crystal; system; method; remark; F 1s core-electron binding energy shift (ΔCEBE) relative to F bound to Mo in an isolated MoF6 molecule [eV]
aminated monoclinic HfO2(001) (bridging NH2: 3.8 nm⁻², bridging OH: 3.8 nm⁻²); "F atom (in F5Mo; bonded to Mo; F-Mo 1.87 Å) of reacted MoF6 (split into F5Mo (on O) and F (on Hf)), coverage 0.95 per nm²"; PBEsol ΔSCF on r2SCAN+rVV10 geometries; "not checked against measurements; the surface is metastable, as it has a lower form; other products may be lower; less sure, as electrons probably drifted into a level that the hole pulls down"; -4.49